## anatase cell of 8 TiO2 units with gadolinium replacing 1 of the titanium atoms and 1 H in the interstices, most stable ordering identified (P1), optimized at zero stress, undistorted anatase axes labeled so that a ≤ b, single-domain state at 0 K and fixed strain
LDA results
remark: the same calculation in r2SCAN+rVV10 missed its lab check; the cell is polar, so this may be a frozen ferroelectric's response
⟨εs⟩: 31.8
static εr (E ∥ a): 32.1
static permittivity in the b direction: 39.9
static permittivity εc: 23.5

## ZrO2 with the monoclinic P21/c structure, Lu acceptors on 6.25% of the cation sublattice, O-site vacancies (1.56%) providing charge compensation, 0% biaxial strain relative to the polar phase's (001) plane, lowest-energy orientation for this phase, one Zr30Lu2O63 SQS cell
GGA-PBEsol results
remark: not checked against measurements
mean strain-clamped static permittivity, electronic plus ionic: 20.2
static εzz at fixed strain, z along the film normal, the long axis along z and the twofold axis normal to z: 16.9
average high-frequency dielectric constant ε∞: 5.24
lowest eigenvalue of the clamped static dielectric tensor: 16.7
middle eigenvalue of the static dielectric tensor at fixed strain: 21.6
largest principal low-frequency dielectric constant, clamped (fixed strain): 22.3

## anatase cell of 8 TiO2 units with scandium replacing 1 of the titanium atoms and 1 Li in the interstices, most stable ordering identified (P1), optimized at zero stress, undistorted anatase axes labeled so that a ≤ b, single-domain state at 0 K and fixed strain
r²SCAN+rVV10 with PBEsol's Born charges and ε∞ results
remark: this method missed its lab check; a very soft mode makes the permittivity uncertain along one axis; functionals disagree over twofold along one direction; functionals give different space groups; the cell is polar, so this may be a frozen ferroelectric's response
⟨εs⟩: 166
static εr (E ∥ a): 92.1
static permittivity in the b direction: 380
static permittivity εc: 25.4

## Hf0.75Zr0.25O2 with the monoclinic P21/c structure, Ga acceptors on 6.25% of the cation sublattice, O-site vacancies (1.56%) providing charge compensation, fully relaxed Hf23Zr7Ga2O63 supercell, one special quasi-random structure
r²SCAN+rVV10 results
mean strain-clamped static permittivity, electronic plus ionic: 17.8
lowest eigenvalue of the clamped static dielectric tensor: 15.0
middle eigenvalue of the static dielectric tensor at fixed strain: 18.4
largest principal low-frequency dielectric constant, clamped (fixed strain): 19.9

## perovskite CaTiO3 with 1 La for Ca and 1 N for O in 8 formula units, lowest arrangement found, stress-free, space group P1, pseudocubic axes a ≤ b ≤ c, single domain at 0 K and fixed strain
r²SCAN+rVV10 with PBEsol's Born charges and ε∞ results
remark: this method missed its lab check; functionals disagree on how polar it is; the cell is polar, so this may be a frozen ferroelectric's response; r2SCAN+rVV10 overestimates undoped CaTiO3's permittivity
⟨εs⟩: 223
static εr (E ∥ a): 152
static permittivity in the b direction: 195
static permittivity εc: 321

## P42/nmc tetragonal Hf0.5Zr0.5O2 containing 6.25% cerium on the metal sites, fully relaxed Hf15Zr15Ce2O64 supercell, one special quasi-random structure
GGA-PBEsol results
remark: the same calculation in r2SCAN+rVV10 missed its lab check; functionals disagree widely
mean strain-clamped static permittivity, electronic plus ionic: 60.6
lowest eigenvalue of the clamped static dielectric tensor: 20.6
middle eigenvalue of the static dielectric tensor at fixed strain: 76.7
largest principal low-frequency dielectric constant, clamped (fixed strain): 84.4

## polar Pca2₁ phase of Hf0.5Zr0.5O2 with 12.5 cat.% In and 12.5 cat.% Nb, fully relaxed Hf12Zr12In4Nb4O64 supercell, one special quasi-random structure
r²SCAN+rVV10 results
mean strain-clamped static permittivity, electronic plus ionic: 24.5
ε11^S (static, a = long axis): 21.3
εb at fixed strain (static): 26.4
static k value along the polar c axis at fixed strain: 25.9

## P21/c monoclinic phase of Hf0.5Zr0.5O2 with Ti dopants occupying 37.5% of cation sites, fully relaxed Ti12Hf10Zr10O64 supercell, one special quasi-random structure
r²SCAN+rVV10 results
mean strain-clamped static permittivity, electronic plus ionic: 24.8
lowest eigenvalue of the clamped static dielectric tensor: 17.8
middle eigenvalue of the static dielectric tensor at fixed strain: 25.0
largest principal low-frequency dielectric constant, clamped (fixed strain): 31.6